{"compound": "CsScS2", "space_group": "P63/mmc", "method": "PET-OMAD-S (machine-learned potential)", "remark": "without LO-TO splitting", "maximum zone-center phonon frequency (no LO-TO splitting) [cm^-1]": 358}
{"compound": "AuCu4", "space_group": "Immm", "method": "DFT-PBEsol", "remark": "without LO-TO splitting", "maximum zone-center phonon frequency (no LO-TO splitting) [cm^-1]": 233}
{"compound": "BiCuCa", "space_group": "P-62m, No. 189", "method": "PET-MAD-S 1.6 (machine-learned potential)", "remark": "without LO-TO splitting", "maximum zone-center phonon frequency (no LO-TO splitting) [cm^-1]": 255}
{"compound": "TiAl2PbO6", "space_group": "C2/c, No. 15", "method": "DFT-PBEsol", "remark": "without LO-TO splitting", "maximum zone-center phonon frequency (no LO-TO splitting) [cm^-1]": 844}